First-principles data

crystal  space group  theory  result
NaSmS2  R-3m, rhombohedral  DFT-r2SCAN  effective mass of holes in the a–b plane 1.5 m_0; mh* (∥ c) 1.1 m_0
C12H12N4O4Zn  P-1  r²SCAN+rVV10  hole band mass in a direction inclined at 2° to [100] 7.7 m_0
C14H8N2O8  P-1  r²SCAN+rVV10  hole effective mass at 4° from [011] 0.97 m_0; hole effective mass at 4° from the a* axis 19 m_0
Cs2(UO2)2(SO4)3  P-42_1m, tetragonal  DFT-r2SCAN  effective mass of holes in the a–b plane 14 m_0
Na3U3NpN8  R-3m, rhombohedral  DFT-r2SCAN  effective mass of holes in the a–b plane 8.4 m_0; mh* (∥ c) 18 m_0
Ba4SiP4  P4_2/nmc, tetragonal  r²SCAN+rVV10  effective mass of holes in the a–b plane 1.0 m_0; mh* (∥ c) 0.91 m_0
K2PdPtO4  Amm2, orthorhombic  DFT-r2SCAN  effective mass of holes in the a direction 5.8 m_0; effective mass of holes in the b direction 19 m_0; mh* (∥ c) 30 m_0
Ca5Sn2N6  C2/m  DFT-r2SCAN  hole band mass in a direction inclined at 2° to [100] 1.4 m_0; effective mass of holes in the b direction 8.7 m_0; hole effective mass at 2° from the c* axis 19 m_0
LiTlTcCl6  P-31c, trigonal  r²SCAN+rVV10  effective mass of holes in the a–b plane 3.2 m_0; mh* (∥ c) 2.2 m_0
Ra(NH3)2(BH4)2  Pnc2  r²SCAN+rVV10  effective mass of holes in the a direction 1.4 m_0; effective mass of holes in the b direction 1.5 m_0
HgZrTeO6  P-31c  DFT-r2SCAN  effective mass of holes in the a–b plane 1.4 m_0; mh* (∥ c) 1.1 m_0
La3AlCrSe7  P1, triclinic  r²SCAN+rVV10  hole effective mass at 27° from [1−10] 4.5 m_0; hole effective mass at 17° from [110] 10 m_0; hole effective mass mh* at 11° from [001] 16 m_0